Calculations on orthorhombic CaIrGaAl in Cmc21 with r2SCAN yield a density of states at the Fermi level with spin-orbit coupling of 0.45 per eV per atom.
Calculations on orthorhombic Pt4Zn4Ga3 in Immm with r2SCAN yield a density of states at the Fermi level with spin-orbit coupling of 0.34 per eV per atom.